First-principles data

Mg substituting for Al paired with a N vacancy in 2H-AlN (charge -1, spin 1/2, about Cs symmetry, nucleus: Al with 3 N at 1.90 Å, with the most spin) was studied in HSE06, where its Voronoi spin population of the atom equals 0.276 electrons, its atomic s spin population ρs (PAW sphere) equals 0.045 electrons, its net p-electron spin within the atom's projector augmented-wave sphere equals 0.066 electrons and its atomic d spin population ρd (PAW sphere) equals 0.005 electrons.
Au on Zn's site in zinc-blende ZnS (F-43m) (net spin 2 μB at charge +1 and 1 μB at charge 0) was studied in HISS (remark: such values missed their lab check), where its full width at half maximum of the emission band at 0 K for electron capture at charge +1 equals 0.20 eV.
Within TASK on r2SCAN geometries, cubic In2O3 (space group Ia-3) in which Pb replaces 3.12% of the In atoms (9.5×10²⁰ cm⁻³) (uncharged dopants in a regular array, each next to 6 oxygen atoms, r2SCAN lattice as before doping, point symmetry 2 at the dopant, SOC ignored) (remark: not checked against measurements; another form is close in energy, and other methods may prefer it; its carriers are neither clearly free nor bound; the conduction band edge is ill-defined) is found to have a lowest majority-spin CBM sublevel shift (doped minus undoped) of -0.559 eV, a spectral weight of the lowest-energy component of the split conduction band edge Ec for majority-spin electrons of 67 %, a doping-induced shift of the second-lowest majority-spin CBM sublevel of 0.777 eV and a spectral weight of the second-lowest level into which the conduction band edge splits, majority spin of 32 %.
the vapor-phase conversion of RhCl(CO) into RhCl3(CO) via Cl2 oxidative addition was studied in PW6B95-D3(BJ)//ωB97X-D3(BJ) (remark: the same calculation in ωB97M-V missed its lab check on transition metals' reaction enthalpies), where its enthalpy of reaction at 298 K equals -198.3 kJ mol⁻¹.
a near-interface C dangling-bond defect (three Si neighbors) in the polar-face SiO2/4H-SiC stack after substitution of B for the undercoordinated atom (d = 1.0 Å into 4H-SiC, interface 2: SiO2/C-face 4H-SiC(000-1)) was studied in HSE06 (remark: one site in one model), where its total spin magnetic moment (q = +1) equals 1 Bohr magnetons, its nearest-neighbour distance of the B atom (B–Si), q = +1 equals 1.927 Å, its IAO atomic charge of B for the defect in charge state +1 equals -0.45 e and its maximum on-site spin moment from Hirshfeld partitioning, on B, charge state +1 equals 0.17 Bohr magnetons.
Within r²SCAN, an In atom (bonded to 5 O; 2.67 Å from the defect) at interstitial H (charge +1; as a hydroxyl; nearest metals Ga at 2.5 Å, In at 2.7 Å, In at 2.8 Å, Ga at 3.1 Å and In at 3.1 Å) in amorphous In-Ga-O with In:Ga = 2:1 (remark: not checked against measurements; a learned potential made the glass; includes a lasting rearrangement of the glass; without the cell's charged background, about 0.2 eV higher per unit of positive charge; with the core hole its sign may differ) is found to have an initial-state contribution to the In 1s binding energy shift from the average over In atoms in the defect-free film of 0.54 eV and an initial-state ΔBE(In 1s) vs. the same atom without the defect of 0.16 eV.
Within rev-vdW-DF2, the band of the O-H stretch of OH bonded to two Zr (one mode per cell) at the reacting site after the step O-H* + HfCl4 → O-HfCl3* + HCl on hydroxylated monoclinic ZrO2(-111), with 4.5 bridging OH per nm² (1.3 nm² cell) (remark: the product may have lower forms) is found to have an average length of the stretching bonds of 0.978 Å.
Within r2SCAN with a full core hole, an O atom (neighbours Ga at 1.94 Å (which has 5 O), In at 2.20 Å (6 O), In at 2.22 Å (5 O), In at 2.46 Å (5 O); 1.55 Å from the defect) at an O vacancy (charge 0; the missing O was bonded to 2 In and 1 Ga; nearest metals Ga at 1.6 Å, In at 1.7 Å, In at 2.7 Å, In at 2.9 Å and Ga at 3.4 Å) in amorphous In-Ga-O with In:Ga = 1:2 (1 eV broadening, energies calibrated against the measured ZnO peak) (remark: not checked against measurements; a learned potential made the glass) is found to have an O K-edge σ_abs at peak 1 of 4 of 0.65 Mb, a cross section at the 2nd of 4 maxima in the O K-edge NEXAFS of 0.82 Mb, an O K-edge XAS peak height (absolute cross section, 3rd of 4 peaks) of 0.65 Mb and a maximum cross-section of the 4th of 4 peaks in the O K-edge absorption spectrum of 0.48 Mb.
Within GGA-PBEsol, an SnS-type monolayer of PbGeSSe (Ge and S above, Pb and Se below) (in a form with the polar displacement along the diagonal, on its own relaxed lattice) (remark: not checked against measurements) is found to have a relative energy (polar phase set to zero) of 32.50 meV per 4-atom cell.
Within ωB97X-D3(BJ), the transition state of the gas-phase protolysis RuHF4 + H2 → RuH2F3 + HF (doublet path) (remark: spin-contaminated) is found to have a bond-breaking Ru···F distance of 2.02 Å, a Mayer bond order of the breaking Ru–F bond of 0.55, a H–H distance of the bond being broken of 0.91 Å, a Mayer bond order (MBO) of the H–H bond being broken of 0.50, a Ru-H distance (forming bond) of 1.83 Å and a Mayer's bond order for the nascent ruthenium-hydrogen bond of 0.47.
Within HSE06 + one-dimensional multiphonon theory, Cu substituting for Sn in rutile SnO2 (P42/mnm) (net spin moment: 3 μB for charge 0, 2 μB for charge -1) (remark: the spin is unsure; other routes probably dominate; such values missed their lab check badly, and real capture can be far faster) is found to have a direct multiphonon electron capture cross-section at 300 K, charge state 0 of 5.1e-22 cm², a direct multiphonon electron capture cross-section at 150 K, charge state 0 of 1.2e-22 cm², a direct multiphonon electron capture cross-section at 450 K, charge state 0 of 1.6e-21 cm², an electron capture coefficient Cn at 300 K by direct multiphonon capture, initial charge state 0 of 1.2e-14 cm³/s and an Eσ for electron capture near 300 K, initial charge state q = 0 of 0.07 eV.
An O atom (bonded to 4 In; to 3 In and 1 Zn without the defect; 3.12 Å from the defect) at interstitial H (charge -1; as H on metal; nearest metals Zn at 1.7 Å, In at 1.9 Å, In at 2.7 Å, In at 3.1 Å and In at 3.2 Å) in amorphous In-Zn-O with In:Zn = 2:1 was studied in LAK on r2SCAN geometries (remark: such values missed their lab check; a learned potential made the glass; usually not the lowest form at this charge), where its ¹⁷O QCC (C_Q) equals -2.53 MHz.